{"compound": "ZrSnO3", "space_group": "R-3", "method": "r²SCAN+rVV10 and r²SCAN", "position of the strongest infrared absorption band [cm^-1]": 403, "IR intensity of the most intense mode [km/mol]": 2331, "total intensity of the IR-active modes [km/mol]": 6124, "highest LO frequency of the IR-active modes [cm^-1]": 677}
{"compound": "TlCuSeO5H", "space_group": "P21/m", "method": "r²SCAN and HSE06", "position of the strongest infrared absorption band [cm^-1]": 844, "IR intensity of the most intense mode [km/mol]": 850, "total intensity of the IR-active modes [km/mol]": 3991, "highest LO frequency of the IR-active modes [cm^-1]": 3663}
{"compound": "CdMgTeSe", "space_group": "Cc", "method": "r²SCAN+rVV10 and r²SCAN", "position of the strongest infrared absorption band [cm^-1]": 284, "IR intensity of the most intense mode [km/mol]": 159, "total intensity of the IR-active modes [km/mol]": 838, "highest LO frequency of the IR-active modes [cm^-1]": 308}
{"compound": "CuAlTeSe", "space_group": "I212121", "method": "r2SCAN", "position of the strongest infrared absorption band [cm^-1]": 307, "IR intensity of the most intense mode [km/mol]": 296, "total intensity of the IR-active modes [km/mol]": 905, "highest LO frequency of the IR-active modes [cm^-1]": 358}
{"compound": "LiZnSO4F", "space_group": "Pnma", "method": "r2SCAN", "position of the strongest infrared absorption band [cm^-1]": 1089, "IR intensity of the most intense mode [km/mol]": 1047, "total intensity of the IR-active modes [km/mol]": 4409, "highest LO frequency of the IR-active modes [cm^-1]": 1248}
{"compound": "SnCa2GeN4", "space_group": "Pmn21", "method": "r2SCAN", "position of the strongest infrared absorption band [cm^-1]": 511, "IR intensity of the most intense mode [km/mol]": 979, "total intensity of the IR-active modes [km/mol]": 7555, "highest LO frequency of the IR-active modes [cm^-1]": 793}
{"compound": "CaTi(BO3)2", "space_group": "R-3", "method": "r2SCAN", "position of the strongest infrared absorption band [cm^-1]": 1207, "IR intensity of the most intense mode [km/mol]": 7139, "total intensity of the IR-active modes [km/mol]": 13462, "highest LO frequency of the IR-active modes [cm^-1]": 1398}
{"compound": "Ge3N4", "space_group": "I-43d", "method": "r2SCAN", "position of the strongest infrared absorption band [cm^-1]": 710, "IR intensity of the most intense mode [km/mol]": 6408, "total intensity of the IR-active modes [km/mol]": 7405, "highest LO frequency of the IR-active modes [cm^-1]": 884}
{"compound": "Bi2GdO4I", "space_group": "P4/mmm", "method": "r²SCAN and PBEsol", "position of the strongest infrared absorption band [cm^-1]": 254, "IR intensity of the most intense mode [km/mol]": 5016, "total intensity of the IR-active modes [km/mol]": 7708, "highest LO frequency of the IR-active modes [cm^-1]": 499}
{"compound": "Ba4P2O", "space_group": "I4mm", "method": "r²SCAN+rVV10 and r²SCAN", "position of the strongest infrared absorption band [cm^-1]": 93, "IR intensity of the most intense mode [km/mol]": 1552, "total intensity of the IR-active modes [km/mol]": 4993, "highest LO frequency of the IR-active modes [cm^-1]": 324}
{"compound": "Al2Se3", "space_group": "Cc", "method": "r2SCAN", "position of the strongest infrared absorption band [cm^-1]": 297, "IR intensity of the most intense mode [km/mol]": 475, "total intensity of the IR-active modes [km/mol]": 1792, "highest LO frequency of the IR-active modes [cm^-1]": 440}
{"compound": "LaCaSrSbO6", "space_group": "Pc", "method": "r2SCAN", "position of the strongest infrared absorption band [cm^-1]": 345, "IR intensity of the most intense mode [km/mol]": 922, "total intensity of the IR-active modes [km/mol]": 7416, "highest LO frequency of the IR-active modes [cm^-1]": 688}